Within DFT-LDA, polar orthorhombic (Pca21) Hf0.5Zr0.5O2 with Te on 3.12% of the cation sites (stress-free, one quasi-random Zr16Hf15TeO64 cell) is found to have a mean strain-clamped static permittivity, electronic plus ionic of 23.6, a static relative permittivity εr along the long axis a at constant strain of 21.4, a clamped static relative permittivity along b of 26.0 and a static dielectric constant along the polar c axis at fixed strain of 23.4.
HfO2:Si (polar orthorhombic, Pca2_1) with Si on 6.25% of cation sites and 1.56% of O sites vacant, the vacancies uncompensated (stress-free, one quasi-random Hf30Si2O63 cell) was studied in r2SCAN+rVV10 (remark: not checked against measurements), where its mean strain-clamped static permittivity, electronic plus ionic equals 22.5, its orientationally averaged ε∞ equals 4.82, its static relative permittivity εr along the long axis a at constant strain equals 18.6, its clamped static relative permittivity along b equals 24.9 and its static dielectric constant along the polar c axis at fixed strain equals 24.0.
Within HSE06 hybrid DFT, monoclinic (P21/c) ZrO2 with Ga on 12.5% of the cation sites and Ta on 12.5% of the cation sites (stress-free, one quasi-random Zr24Ga4Ta4O64 cell) is found to have a mean strain-clamped static permittivity, electronic plus ionic of 20.3, a lowest principal low-frequency permittivity at constant strain, electronic plus ionic of 17.3, a middle eigenvalue of the static dielectric tensor at fixed strain of 20.9 and a maximum principal value of the clamped static dielectric tensor (constant strain) of 22.9.
monoclinic (P21/c) HfO2 with Si on 6.25% of the cation sites (clamped to the polar phase's (001) plane at -1% biaxial strain, in its own lowest orientation, one quasi-random Hf30Si2O64 cell) was studied in DFT-LDA (remark: not checked against measurements; the monoclinic phase is strongly distorted), where its mean strain-clamped static permittivity, electronic plus ionic equals 17.6, its zero-frequency out-of-plane permittivity, strain-clamped, with the long axis along the film normal and an in-plane twofold axis equals 15.8, its orientationally averaged ε∞ equals 4.89, its lowest principal low-frequency permittivity at constant strain, electronic plus ionic equals 15.4, its middle eigenvalue of the static dielectric tensor at fixed strain equals 16.6 and its maximum principal value of the clamped static dielectric tensor (constant strain) equals 20.8.
Within GGA-PBEsol, Pca2₁ ZrO2 with 3.12% La on cation sites and 1.56% F on anion sites (stress-free, one quasi-random Zr31LaO63F cell) is found to have a mean strain-clamped static permittivity, electronic plus ionic of 26.8, a static relative permittivity εr along the long axis a at constant strain of 22.8, a clamped static relative permittivity along b of 29.2 and a static dielectric constant along the polar c axis at fixed strain of 28.2.
Within r2SCAN+rVV10, monoclinic (P21/c) HfO2 with Ce on 12.5% of the cation sites, with the dopants filling adjacent cation planes in turn, normal to the polar phase's c axis (stress-free, Hf28Ce4O64 cell) is found to have a mean strain-clamped static permittivity, electronic plus ionic of 19.2, a lowest principal low-frequency permittivity at constant strain, electronic plus ionic of 16.1, a middle eigenvalue of the static dielectric tensor at fixed strain of 19.9 and a maximum principal value of the clamped static dielectric tensor (constant strain) of 21.5.
tetragonal (P42/nmc) ZrO2 with Gd on 6.25% of the cation sites, Si on 3.12% of the cation sites and compensating vacancies on 1.56% of the O sites (stress-free, one quasi-random Zr29Gd2SiO63 cell) was studied in r2SCAN meta-GGA (remark: the same calculation in r2SCAN+rVV10 missed its lab check), where its mean strain-clamped static permittivity, electronic plus ionic equals 36.6, its lowest principal low-frequency permittivity at constant strain, electronic plus ionic equals 21.6, its middle eigenvalue of the static dielectric tensor at fixed strain equals 44.0 and its maximum principal value of the clamped static dielectric tensor (constant strain) equals 44.3.
Within DFT-LDA, Ti-doped tetragonal ZrO2 (P42/nmc) with 6.25% of the cation sites substituted (clamped to the polar phase's (001) plane at -2% biaxial strain, in its own lowest orientation, one quasi-random Zr30Ti2O64 cell) (remark: the same calculation in r2SCAN+rVV10 missed its lab check) is found to have a mean strain-clamped static permittivity, electronic plus ionic of 43.4, a through-thickness static dielectric constant κ at constant strain, for a film with its fourfold axis along the normal of 20.9, a lowest principal low-frequency permittivity at constant strain, electronic plus ionic of 20.8, a middle eigenvalue of the static dielectric tensor at fixed strain of 50.2 and a maximum principal value of the clamped static dielectric tensor (constant strain) of 59.2.
a periodic (111) heterostructure of alternating SrTiO3 and CaHfO3 perovskite layers (1 and 1 cation planes in turn, stress-free, space group Pc, pseudocubic axes a ≤ b ≤ c, single domain at 0 K and fixed strain) was studied in DFT-LDA (remark: the same calculation in r2SCAN+rVV10 missed its lab check; the cell is polar, so this may be a frozen ferroelectric's response; omits the quantum motion that keeps real SrTiO3 non-polar), where its mean static dielectric constant ε0 equals 45.2, its total (electronic + ionic) out-of-plane dielectric constant equals 44.4, its static dielectric constant along a equals 48.6, its static relative permittivity along the b axis equals 43.5 and its total (ionic + electronic) dielectric constant in the c direction equals 43.5.
t-phase ZrO2 (space group P42/nmc) with 6.25 cation% La and 6.25 cation% Ta (clamped to the polar phase's (001) plane at +2% biaxial strain, in its own lowest orientation, one quasi-random Zr28La2Ta2O64 cell) was studied in DFT-LDA (remark: the same calculation in r2SCAN+rVV10 missed its lab check; the tetragonal cell is distorted, and is tetragonal only on average), where its mean strain-clamped static permittivity, electronic plus ionic equals 39.0, its out-of-plane static dielectric constant (constant strain, c axis in plane) equals 43.8, its lowest principal low-frequency permittivity at constant strain, electronic plus ionic equals 21.7, its middle eigenvalue of the static dielectric tensor at fixed strain equals 42.2 and its maximum principal value of the clamped static dielectric tensor (constant strain) equals 53.0.
Within r2SCAN+rVV10, the tetragonal (P42/nmc) phase of ZrO2 doped with Er on 12.5% of cation sites, with 3.12% of the O sites vacant for charge compensation (stress-free, one quasi-random Zr28Er4O62 cell) (remark: this method missed its lab check) is found to have a mean strain-clamped static permittivity, electronic plus ionic of 34.5, a lowest principal low-frequency permittivity at constant strain, electronic plus ionic of 26.8, a middle eigenvalue of the static dielectric tensor at fixed strain of 36.0 and a maximum principal value of the clamped static dielectric tensor (constant strain) of 40.7.
Within r2SCAN+rVV10 with PBEsol's Born charges and ε∞, rutile-type TiO2 with 2 Ga and 2 Sb substituted on the Ti sublattice per 8-formula-unit cell (lowest arrangement found, stress-free, space group Cmmm, the ideal rutile cell's axes a ≤ b, single domain at 0 K and fixed strain) (remark: this method missed its lab check; undoped rutile TiO2 comes out much too soft) is found to have a mean static dielectric constant ε0 of 44.3, a static dielectric constant along a of 25.1, a static relative permittivity along the b axis of 25.1 and a total (ionic + electronic) dielectric constant in the c direction of 82.8.
Within r2SCAN meta-GGA, t-phase ZrO2 (space group P42/nmc) with 6.25 cation% Y and 6.25 cation% Ta (stress-free, one quasi-random Zr28Y2Ta2O64 cell) (remark: the same calculation in r2SCAN+rVV10 missed its lab check) is found to have a mean strain-clamped static permittivity, electronic plus ionic of 54.2, a lowest principal low-frequency permittivity at constant strain, electronic plus ionic of 20.1, a middle eigenvalue of the static dielectric tensor at fixed strain of 66.3 and a maximum principal value of the clamped static dielectric tensor (constant strain) of 76.1.
Within DFT-LDA, Ge-doped tetragonal Hf0.5Zr0.5O2 (P42/nmc) with 6.25% of the cation sites substituted (stress-free, one quasi-random Hf15Zr15Ge2O64 cell) (remark: the same calculation in r2SCAN+rVV10 missed its lab check; the cell is held, and may deform if free; functionals disagree widely) is found to have a mean strain-clamped static permittivity, electronic plus ionic of 37.7, a lowest principal low-frequency permittivity at constant strain, electronic plus ionic of 21.0, a middle eigenvalue of the static dielectric tensor at fixed strain of 44.1 and a maximum principal value of the clamped static dielectric tensor (constant strain) of 47.9.
Within r2SCAN meta-GGA, polar o-HfO2 with 12.5% of the cations replaced by Y and 3.12% of the O sites left vacant as compensation ((001) film at 0% biaxial strain, one quasi-random Hf28Y4O62 cell) (remark: not checked against measurements) is found to have a mean strain-clamped static permittivity, electronic plus ionic of 22.0, a through-thickness static dielectric constant at fixed strain of 24.0, an orientationally averaged ε∞ of 4.56, a static relative permittivity εr along the long axis a at constant strain of 19.2, a clamped static relative permittivity along b of 22.7 and a static dielectric constant along the polar c axis at fixed strain of 24.0.
Within GGA-PBEsol, the polar o-phase of ZrO2 (Pca2₁) ((111) film at 0% biaxial strain) (remark: not checked against measurements) is found to have a mean strain-clamped static permittivity, electronic plus ionic of 26.3, a through-thickness static dielectric constant at fixed strain of 26.4, an orientationally averaged ε∞ of 5.52, a static relative permittivity εr along the long axis a at constant strain of 22.6, a clamped static relative permittivity along b of 29.0 and a static dielectric constant along the polar c axis at fixed strain of 27.4.
polar orthorhombic (Pca21) ZrO2 with Y on 6.25% of the cation sites, compensating vacancies on 1.56% of the O sites and uncompensated vacancies on 1.56% of the O sites (stress-free, one quasi-random Zr30Y2O62 cell) was studied in r2SCAN+rVV10 (remark: not checked against measurements), where its mean strain-clamped static permittivity, electronic plus ionic equals 26.0, its orientationally averaged ε∞ equals 5.18, its static relative permittivity εr along the long axis a at constant strain equals 21.3, its clamped static relative permittivity along b equals 26.7 and its static dielectric constant along the polar c axis at fixed strain equals 29.9.
BaTiO3 perovskite ((111) film at +2% biaxial strain, space group Cm, pseudocubic axes a ≤ b ≤ c, single domain at 0 K and fixed strain) was studied in r2SCAN+rVV10 with PBEsol's Born charges and ε∞ (remark: this method missed its lab check; the cell is polar, so this may be a frozen ferroelectric's response), where its mean static dielectric constant ε0 equals 33.3, its static out-of-plane permittivity equals 34.4, its static dielectric constant along a equals 33.5, its static relative permittivity along the b axis equals 33.2 and its total (ionic + electronic) dielectric constant in the c direction equals 33.3.
Within DFT-LDA, tetragonal P42/nmc HfO2 (clamped to the polar phase's (011) plane at -3% biaxial strain, in its own lowest orientation) (remark: the same calculation in r2SCAN+rVV10 missed its lab check; the tetragonal cell is distorted, and is tetragonal only on average) is found to have a mean strain-clamped static permittivity, electronic plus ionic of 17.6, a static εzz at fixed strain, z along the film normal and the fourfold axis at about 45° to z of 14.1, a lowest principal low-frequency permittivity at constant strain, electronic plus ionic of 13.2, a middle eigenvalue of the static dielectric tensor at fixed strain of 18.8 and a maximum principal value of the clamped static dielectric tensor (constant strain) of 20.7.
Within DFT-LDA, a rutile cell of 12 TiO2 formula units with 2 Ti replaced with Bi and 1 O atom removed (lowest arrangement found, stress-free, space group P1, the ideal rutile cell's axes a ≤ b, single domain at 0 K and fixed strain) (remark: the same calculation in r2SCAN+rVV10 missed its lab check; the rutile cell is partly reconstructed; the rutile cell can't hold a distortion that may lower it; functionals disagree on whether it's polar; the cell is polar, so this may be a frozen ferroelectric's response; undoped rutile TiO2 comes out much too soft) is found to have a mean static dielectric constant ε0 of 50.2, a static dielectric constant along a of 50.1, a static relative permittivity along the b axis of 52.9 and a total (ionic + electronic) dielectric constant in the c direction of 47.7.
polar o-Hf0.5Zr0.5O2 with 6.25% of the cations replaced by Sc and 1.56% of the O sites left vacant as compensation ((001) film at 0% biaxial strain, one quasi-random Hf15Zr15Sc2O63 cell) was studied in r2SCAN+rVV10 (remark: not checked against measurements), where its mean strain-clamped static permittivity, electronic plus ionic equals 22.6, its through-thickness static dielectric constant at fixed strain equals 24.3, its orientationally averaged ε∞ equals 4.85, its static relative permittivity εr along the long axis a at constant strain equals 19.8, its clamped static relative permittivity along b equals 23.9 and its static dielectric constant along the polar c axis at fixed strain equals 24.3.
Within GGA-PBEsol, cation-codoped polar orthorhombic ZrO2 containing Lu (12.5% of cation sites) and Ta (12.5% of cation sites) (stress-free, one quasi-random Zr24Lu4Ta4O64 cell) is found to have a mean strain-clamped static permittivity, electronic plus ionic of 26.5, a static relative permittivity εr along the long axis a at constant strain of 23.0, a clamped static relative permittivity along b of 29.4 and a static dielectric constant along the polar c axis at fixed strain of 26.9.
P21/c ZrO2 co-doped with 6.25% Ta on the cation sublattice and 3.12% N on the anion sublattice (stress-free, one quasi-random Zr30Ta2O62N2 cell) was studied in HSE06 hybrid DFT, where its mean strain-clamped static permittivity, electronic plus ionic equals 19.8, its lowest principal low-frequency permittivity at constant strain, electronic plus ionic equals 16.4, its middle eigenvalue of the static dielectric tensor at fixed strain equals 21.1 and its maximum principal value of the clamped static dielectric tensor (constant strain) equals 22.1.
t-phase ZrO2 (space group P42/nmc) with 6.25 cation% Si and 6.25 cation% Ce (stress-free, one quasi-random Zr28Si2Ce2O64 cell) was studied in r2SCAN meta-GGA (remark: the same calculation in r2SCAN+rVV10 missed its lab check; the tetragonal cell is distorted, and is tetragonal only on average; the cell is held, and may deform if free), where its mean strain-clamped static permittivity, electronic plus ionic equals 40.2, its lowest principal low-frequency permittivity at constant strain, electronic plus ionic equals 20.3, its middle eigenvalue of the static dielectric tensor at fixed strain equals 47.0 and its maximum principal value of the clamped static dielectric tensor (constant strain) equals 53.3.
Within DFT-LDA, polar o-Hf0.5Zr0.5O2 with 3.12% of the cations replaced by Ca and 1.56% of the O sites left vacant as compensation ((111) film at -3% biaxial strain, one quasi-random Zr16Hf15CaO63 cell) (remark: not checked against measurements) is found to have a mean strain-clamped static permittivity, electronic plus ionic of 23.6, a through-thickness static dielectric constant at fixed strain of 25.0, an orientationally averaged ε∞ of 5.28, a static relative permittivity εr along the long axis a at constant strain of 19.0, a clamped static relative permittivity along b of 23.3 and a static dielectric constant along the polar c axis at fixed strain of 28.4.
the tetragonal (P42/nmc) phase of HfO2 doped with Ba on 3.12% of cation sites, with 1.56% of the O sites vacant for charge compensation (clamped to the polar phase's (001) plane at 0% biaxial strain, in its own lowest orientation, one quasi-random Hf31BaO63 cell) was studied in r2SCAN meta-GGA (remark: the same calculation in r2SCAN+rVV10 missed its lab check; the tetragonal cell is distorted, and is tetragonal only on average), where its mean strain-clamped static permittivity, electronic plus ionic equals 31.5, its out-of-plane static dielectric constant (constant strain, c axis in plane) equals 34.6, its lowest principal low-frequency permittivity at constant strain, electronic plus ionic equals 24.6, its middle eigenvalue of the static dielectric tensor at fixed strain equals 32.4 and its maximum principal value of the clamped static dielectric tensor (constant strain) equals 37.4.
Within r2SCAN+rVV10, the tetragonal (P42/nmc) phase of HfO2 doped with Y on 6.25% of cation sites, with 1.56% of the O sites vacant for charge compensation (clamped to the polar phase's (001) plane at -1% biaxial strain, in its own lowest orientation, one quasi-random Hf30Y2O63 cell) (remark: this method missed its lab check; functionals disagree widely) is found to have a mean strain-clamped static permittivity, electronic plus ionic of 57.7, an out-of-plane static dielectric constant (constant strain, c axis in plane) of 78.0, a lowest principal low-frequency permittivity at constant strain, electronic plus ionic of 19.3, a middle eigenvalue of the static dielectric tensor at fixed strain of 50.7 and a maximum principal value of the clamped static dielectric tensor (constant strain) of 103.0.
Within r2SCAN meta-GGA, polar orthorhombic (Pca21) Hf0.5Zr0.5O2 with Mg on 9.38% of the cation sites and compensating vacancies on 4.69% of the O sites (stress-free, one quasi-random Zr15Hf14Mg3O61 cell) is found to have a mean strain-clamped static permittivity, electronic plus ionic of 25.1, a static relative permittivity εr along the long axis a at constant strain of 20.3, a clamped static relative permittivity along b of 25.2 and a static dielectric constant along the polar c axis at fixed strain of 29.9.
Within GGA-PBEsol, the tetragonal (P42/nmc) phase of HfO2 doped with La on 6.25% of cation sites, with 1.56% of the O sites vacant for charge compensation (clamped to the polar phase's (001) plane at -3% biaxial strain, in its own lowest orientation, one quasi-random Hf30La2O63 cell) (remark: the same calculation in r2SCAN+rVV10 missed its lab check; the tetragonal cell is distorted, and is tetragonal only on average) is found to have a mean strain-clamped static permittivity, electronic plus ionic of 44.3, an out-of-plane static dielectric constant (constant strain, c axis in plane) of 70.7, a lowest principal low-frequency permittivity at constant strain, electronic plus ionic of 25.4, a middle eigenvalue of the static dielectric tensor at fixed strain of 30.6 and a maximum principal value of the clamped static dielectric tensor (constant strain) of 76.7.
the tetragonal (P42/nmc) phase of HfO2 doped with La on 6.25% of cation sites, with 1.56% of the O sites vacant for charge compensation (stress-free, one quasi-random Hf30La2O63 cell) was studied in GGA-PBEsol (remark: the same calculation in r2SCAN+rVV10 missed its lab check; the tetragonal cell is distorted, and is tetragonal only on average), where its mean strain-clamped static permittivity, electronic plus ionic equals 38.9, its lowest principal low-frequency permittivity at constant strain, electronic plus ionic equals 26.1, its middle eigenvalue of the static dielectric tensor at fixed strain equals 34.1 and its maximum principal value of the clamped static dielectric tensor (constant strain) equals 56.5.
LaAlO3 perovskite ((110) film at -2% biaxial strain, space group Imma, pseudocubic axes a ≤ b, single domain at 0 K and fixed strain) was studied in DFT-LDA (remark: not checked against measurements), where its mean static dielectric constant ε0 equals 22.3, its static out-of-plane permittivity equals 23.2, its static dielectric constant along a equals 22.9, its static relative permittivity along the b axis equals 22.9 and its total (ionic + electronic) dielectric constant in the c direction equals 21.2.
Within DFT-LDA, monoclinic (P21/c) HfO2 with La on 3.12% and Sc on 3.12% of cation sites and compensating vacancies on 1.56% of O sites (stress-free, one quasi-random Hf30LaScO63 cell) is found to have a mean strain-clamped static permittivity, electronic plus ionic of 17.8, a lowest principal low-frequency permittivity at constant strain, electronic plus ionic of 14.9, a middle eigenvalue of the static dielectric tensor at fixed strain of 18.6 and a maximum principal value of the clamped static dielectric tensor (constant strain) of 20.0.